According to ωB97M-V//r²SCAN+rVV10, the etch reaction GaF3(s) + Htfac(g) → GaF2(tfac)(g) + HF(g) (tfac = trifluoroacetylacetonate) of bulk GaF3 [R-3c] (remark: only r2SCAN+rVV10 has a lab check's verdict) has an overall reaction energy per atom removed of 1.80 eV.